Calculations on MnCr3(PO4)4 (Pm, no. 6) with r2SCAN+U yield a 11 component of the elastic stiffness tensor in Voigt notation of 165 GPa, a 12 component of the elastic stiffness tensor in Voigt notation of 32.1 GPa, a 13 component of the elastic stiffness tensor in Voigt notation of 56.3 GPa, a 22 component of the elastic stiffness tensor in Voigt notation of 183 GPa, a 23 component of the elastic stiffness tensor in Voigt notation of 15.2 GPa and a 33 component of the elastic stiffness tensor in Voigt notation of 184 GPa.
Calculations on Y2Ag5 (Ibam, no. 72) with r²SCAN yield an interband imaginary permittivity ε″ at 0.5 eV of 86, an interband imaginary permittivity ε″ at 0.75 eV of 52, an interband imaginary permittivity ε″ at 1 eV of 40, an interband imaginary permittivity ε″ at 1.25 eV of 25, an interband imaginary permittivity ε″ at 1.5 eV of 17 and an interband imaginary permittivity ε″ at 2 eV of 10.
Calculations on Co3Pd (P63/mmc) with r²SCAN yield a reflectivity (450 nm) of 68 %, a reflectivity (550 nm) of 70 %, a reflectivity (633 nm) of 70 % and a reflectivity (650 nm) of 69 %.
Calculations on MgCuIn (P-62m) with r²SCAN yield an E_f of -0.10 eV/atom.
Calculations on Li7Sr2CuN4 (Imm2, no. 44) with r2SCAN shifted to the HSE06 gap yield a theoretical onset energy in excess of the band gap E_g of 0.18 eV, a direct absorption edge (α = 10 μm⁻¹) of 2.64 eV, a direct absorption coefficient at 589 nm of 5.2 per μm and a limiting efficiency of a 0.5-micrometre-thick solar cell based on the direct absorption spectrum of 26.5 %.
With r²SCAN, we obtain for SiP2O7 (P6_3/m, no. 176) a compression modulus of 95 GPa.
Calculations on Y2SiTe (R-3m) with r2SCAN+rVV10 yield a small-sphere absorption in water over the 400–700 nm range of 15 μm²/μm³ and a small-sphere absorption in water over the 700–1350 nm range of 5.8 μm²/μm³.
Calculations on La6PtGa2 (P-62m, no. 189) with r²SCAN yield a reflectivity (450 nm) of 57 %, a reflectivity (550 nm) of 61 %, a reflectivity (633 nm) of 61 % and a reflectivity (650 nm) of 62 %.
With r²SCAN, we obtain for CaAlF5 (Immm, no. 71) an electron effective mass for density of states calculations of 0.61 m0, an effective density of states in the conduction band at 300 K of 1.2e+19 cm^-3, an energy separation between the two lowest conduction bands of 1.47 eV, a hole effective mass m_p* of 8.4 m0, a density of states effective mass of holes of 15 m0 and a N_V (300 K) of 1.4e+21 cm^-3.
Calculations on AlHI (P-1) with r2SCAN+rVV10 yield a volume per atom of 24.8 A^3/atom.
Calculations on Sc4Zr2Ga3N3 (C2/c, no. 15) with r²SCAN yield a plasma frequency of 3.35 eV, a root-mean-square Fermi velocity of 4.21 ×10⁵ m/s, a λ × ρ_0 of 19.7 ×10⁻¹⁶ Ω m², a minimum plasma energy ħω_p of 1.84 eV, a highest plasma frequency ω_p in any direction of 3.91 eV and a ρλ product along the best axis of 14.9 ×10⁻¹⁶ Ω m².
Calculations on LaNi2GeP (I4mm, no. 107) with r²SCAN yield an interband imaginary permittivity ε″ at 0.5 eV of 45, an interband imaginary permittivity ε″ at 0.75 eV of 28, an interband imaginary permittivity ε″ at 1 eV of 17, an interband imaginary permittivity ε″ at 1.25 eV of 13, an interband imaginary permittivity ε″ at 1.5 eV of 16 and an interband imaginary permittivity ε″ at 2 eV of 15.